Crystal	Case	Theory	Remark	Result
amorphous InGaZnO4 of low density (4.75 g/cm³)	O atom (neighbours Ga at 1.85 Å (which has 4 O), In at 2.13 Å (5 O), In at 2.14 Å (5 O)), defect-free, quenched sample 1, 1 eV broadening, energy scale calibrated to ZnO's measured peak	LAK with a full core hole on r2SCAN geometries	not checked against measurements; a learned potential made the glass	cross section at the 1st of 4 maxima in the O K-edge NEXAFS spectrum 0.89 Mb; cross section at the 2nd of 4 maxima in the O K-edge NEXAFS 0.99 Mb; O K-edge absorption cross section at the 3rd of 4 peaks 0.53 Mb; O K-edge absorption cross section at the 4th of 4 peaks 0.59 Mb
Ru(0001) (clean surface)	reaction [C5HF6O2]* + RuO4 → [C5HF6O2]O2RuO2* at a full inhibitor layer of hexafluoroacetylacetone (enol) (bound by Hhfac → C5HO2F6* + ½ H2; 2.5 per nm²), surface cell area 1.57 nm², p = 10 Pa	transition-state theory on optB88-vdW//r2SCAN+rVV10	not checked against measurements; with estimated vibrations	log k (base 10, k in s⁻¹) for the surface reaction from the adsorbed state at 250 °C 2.3